compound; symmetry; functional; enthalpy of formation [eV per atom]
tetragonal AgAuGaAlTe4; I-4, #82; r2SCAN+rVV10; -0.3